Computed values

Calculations on a free-standing 2D crystal of BiSbTe3 (Cm, No. 8) (2 ML) with PBE+D3(BJ) yield an electron affinity χ of 4.3 eV.